Computed values

## ScV₂O₆ (scandium vanadium oxide) (space group No. 8), (010) surface plane
r2SCAN+U results
ΔE_H* (anion site): -0.86 eV

## tetragonal BaTiO3 (space group P4mm), (210) surface
DFT-r2SCAN results
ΔE_H* (anion site): 0.11 eV

## M'-type TaYO₄ (001) surface, on: anion
DFT-r2SCAN results
ΔE_H* (anion site): 1.15 eV

## Mg₄VO₅ (magnesium vanadium oxide) (space group No. 12), (101) surface plane, on: anion
r2SCAN+U results
ΔE_H* (anion site): 1.66 eV

## Mg₂CoTa₂O₈ (magnesium cobalt tantalum oxide) (space group No. 15), (110) surface plane, on: anion
r2SCAN+U results
ΔE_H* (anion site): -0.09 eV

## MgVO3 (space group Cmcm), (111) surface
r2SCAN+U results
ΔE_H* (anion site): -0.03 eV

## Ba₃SrTi₄O₁₂ (barium strontium titanium oxide) (space group No. 107), (100) surface plane
DFT-r2SCAN results
ΔE_H* (anion site): 0.62 eV

## La2ZnNiO6 (space group R-3), (10-14) surface
r2SCAN+U results
ΔE_H* (anion site): -2.56 eV

## GdCrO₃ (gadolinium chromium oxide) (space group No. 62), (100) surface plane
r2SCAN+U results
ΔE_H* (anion site): -0.41 eV

## inverse trirutile Cr2WO6 (space group P42/mnm), (110) surface
r2SCAN+U results
ΔE_H* (anion site): -0.68 eV

## YCrO₃ (yttrium chromium oxide) (space group No. 62), (100) surface plane
r2SCAN+U results
ΔE_H* (anion site): -0.39 eV

## CaV4O10 (space group Pmm2), (010) surface
r2SCAN+U results
ΔE_H* (anion site): -0.88 eV